[ωB97M-V//ωB97X-D3(BJ)] electron-impact ionization of the gaseous pyridine adduct of W(CO)4 yielding the pyridine cation, neutral W(CO)4 and 2 electrons, py: pyridine (remark: not checked against measurements): thermodynamic threshold (T = 0 K) = 10.84 eV
[PBE0-D3(BJ)//ωB97X-D3(BJ)] the reactant complex of the gas-phase protolysis YCl3 + CH3CH(CH3)OH → Y(CH3CH(CH3)O)Cl2 + HCl, singlet (remark: not checked against measurements): enthalpy relative to the separated reactants at 298 K = -143.5 kJ/mol